{"compound": "FrK₂Ag₂AuBi₂", "space_group": "C2/m, #12", "method": "HSE06", "mean Au–neighbor distance (2 nearest neighbors) [Å]": 2.760, "mean Ag–neighbor distance (2 nearest neighbors) [Å]": 2.805}